Computed values

According to HISS + one-dimensional multiphonon theory with HSE06 coupling, Mo_i in 4H-SiC (total magnetization (μB): 1 for q = +1, 0 for q = 0) (remark: other routes probably dominate; depends on where the coupling is taken; such values missed their lab check badly, and real capture can be far faster) has a direct nonradiative multiphonon electron capture cross section at T = 300 K, initial charge state +1 of 9.8e-21 cm². According to DFT-LDA, rocksalt MgO with 4 Mg replaced by Be in a supercell of 16 formula units ((111) layer, ε_biaxial = 0%, one quasi-random configuration, SG P1, pseudocubic setting with a ≤ b ≤ c) (remark: the same calculation in r2SCAN+rVV10 missed its lab check; for one orientation of the dopants; r2SCAN+rVV10 missed a lab check of how strain shifts anatase's soft mode) has a soft-mode wavenumber along a of 387 cm-1, an ω_soft (E ∥ b) of 387 cm-1, a soft-mode frequency along the c axis of 397 cm-1, an a-axis soft-mode contribution normalized to the a-axis ionic dielectric constant of 0.17, a soft-mode fraction of the ionic dielectric constant along b of 0.10 and a relative contribution of the soft mode to the lattice dielectric constant along c of 0.08. At the r2SCAN+rVV10 level, the reaction O-H* + MoOF4 → O-MoF4(OH)* on amorphous HfO2 with 6.7 OH/nm² (slab cell with a surface area of 1.19 nm²) (remark: this method missed its lab check on barriers; a higher saddle may lie on the way; includes a rearrangement of the surface; one patch of a glass that a learned potential made; other bonds change too; the adsorbed molecule has a nearly broken bond; the saddle may be that of another motion) shows an activation barrier from the adsorbed state of 1.37 eV. According to HSE06 on r2SCAN geometries, an O atom (bonded to 1 In, 1 Ga and 1 Zn; 2.38 Å from the defect) at an O vacancy (charge +2; the missing O was bonded to 1 In and 2 Zn; nearest metals In at 2.2 Å, Zn at 2.4 Å, Zn at 2.5 Å, Ga at 2.7 Å and Ga at 2.8 Å) in amorphous-phase InGaZnO4 (remark: such values missed their lab check; a learned potential made the glass) has a ¹⁷O QCC (C_Q) of 5.97 MHz. According to optB88-vdW//rev-vdW-DF2, Zn(C2H5)Cl* dissociation into ZnCl* and C2H5* on Ru(0001) (remark: the same calculation in rev-vdW-DF2 missed its lab check; only an estimate, as no saddle converged; a reactant or product has no intact minimum) has an E_TS − E(gas-phase reactant) of -0.31 eV. At the PBE0-D3(BJ) on r2SCAN+rVV10 geometries level, the reaction Si-O + H2 → Si-H + H-O of one molecule with one Si-O bond in porous OSG (SiCOH) network of composition Si27C18O45H54 with three Si atoms for every two methyl groups (mean from a sample of 3 typical bonds) (remark: barely checked against measurements; the glass is a bond-switching model; probably about 0.2 eV too low, to judge by coupled cluster on molecules) shows a ΔE‡ (relative to the separated gas molecule and glass) of 2.68 eV and an E_TS − E(lowest state of the molecule beside the bond) of 2.78 eV. According to LDA on r2SCAN+rVV10 geometries, a free-standing ZrO2 slab (parent phase: monoclinic P21/c, orientation: (111), cation layers: 5) (49 Å² surface cell, 1 HCl added to each of the top and bottom faces) (remark: not checked against measurements; sensitive to the arrangement of H) has an absolute vacuum-level difference between the two surfaces of 0.00 eV. According to detailed balance with unit sticking on r2SCAN+rVV10//rev-vdW-DF2, adsorbed IrF6 on the Si-terminated (011) facet of IrSi (axes chosen so that b < a < c) (remark: the same calculation in rev-vdW-DF2 missed its lab check on binding energies) has a log₁₀ of the desorption rate coefficient in s⁻¹ at 200 °C of -35.3, a log₁₀ of the desorption rate coefficient in s⁻¹ at 300 °C of -26.4 and a log₁₀ of the desorption rate coefficient in s⁻¹ at 400 °C of -20.2. According to scalar-relativistic r2SCAN, a pair of neutral V and Tc atoms in vacuum (lowest-energy state found, classical scattering from the repulsive branch, as a function of c.m. collision energy) (remark: not checked against measurements) has a transport cross-section σ_tr at E = 100 eV of 3.49 Å², a transport cross-section σ_tr at E = 300 eV of 2.32 Å², a transport cross-section σ_tr at E = 1000 eV of 1.34 Å² and a transport cross-section σ_tr at E = 3000 eV of 0.688 Å². According to HSE06-D3(BJ)//r2SCAN+rVV10, the reaction N-AlMe(OiPr)* + H → N-AlMe(OCMe2)* + H2 (hydrogen abstraction by a radical; following N-H* + AlMe2(OiPr) → N-AlMe(OiPr)* + CH4; the grafted Al is bonded to one N and one NH2 of the surface) on AlN(10-10) with Al-NH2 and N-H surface groups, one on each top Al and N atom (lateral cell area of 0.93 nm²) (remark: not checked against measurements) has an energy of reaction between isolated reactants and isolated products of -0.48 eV, an energy of reaction from isolated reactants to adsorbed products, before any product desorbs of -0.56 eV and a desorption energy of the gaseous product of 0.08 eV. At the ωB97M-V//ωB97X-D3(BJ) level, the gas-phase dissociation Mg(NH2)(NEt2)⁺ → Mg(NH2) + NEt2⁺ (rearranged) (remark: not checked against measurements) shows a D(0 K) of 1.12 eV. At the rev-vdW-DF2 level, the formation of Al(CH3CH(CH2)CH3)* and F* from Al(CH3CH(CH2)CH3)F* on the NiAl(110) surface terminated by aluminum and nickel (remark: this method puts whole depositions too far uphill) shows a ΔE of reaction with adsorbates at infinite separation of 0.79 eV.